Computed values

compound; case; theory; remark; log10 of the rate constant of crossing the barrier in s⁻¹ (from the adsorbed state, 25 °C); log10 of the rate constant of crossing the barrier in s⁻¹ (from the adsorbed state, 250 °C); log10 of the rate constant of crossing the barrier in s⁻¹ (from the adsorbed state, 600 °C)
OH-covered SiO2 (0001) surface (α-quartz model) with 9.7 silanediol-type hydroxyls per nm², counted as OH; etch step (*O)2Si(OH)2 + HF(g) + NH3(g) → (*O)SiF(OH)2 + *OH + NH3(g) (HF breaking the Si-O back bond, with NH3 as the proton's relay), surface area of 1.44 nm² per cell; transition-state theory on RPBE//r²SCAN+rVV10; "r2SCAN+rVV10 missed its lab check on barriers; a lower path may exist"; -21.9; -7.0; 0.8